Computed values

## monoclinic Cd₃Zn₂MgSeSTe₄ [Cm]
MACE-MPA-0 (machine-learned potential) results
B0: 41 GPa

## monoclinic ordered TiTa₀.₂₅Nb₀.₇₅C₂ [C2/m]
r2SCAN+SOC results
N(E) within ~0.4 eV of EF: 0.297 states/eV per atom